Computed values

Task: estimate the r²SCAN+rVV10 result for a 5-atom Ta nanocluster on the (101) face of α-cristobalite SiO₂ carrying 2.4 Me3SiO groups/nm² and 2.4 OH groups/nm² (remark: this method missed its lab check; reactions weren't searched for, so a lower one may exist).
Answer: energy of a surface-bond-breaking form relative to the ground-state intact form -6.07 eV

Q: What does r²SCAN ΔSCF on r²SCAN+rVV10 geometries give for a Si atom (in C3H9Si; bonded to 3 C, and to O of the surface) of reacted SiMe3F (split into C3H9Si (on O) and F (on Hf)) on hydroxylated (1̄11) surface of monoclinic HfO₂ with 2.3 terminal and 2.3 bridging OH groups per nm² (coverage 0.76 per nm²) (remark: its lab check passed, but had no case like this; other products may be lower)?
A: The Si 2p3/2 binding energy (referenced to the vacuum level of the adsorbate-free surface, calibrated to one measured line) is 106.46 eV.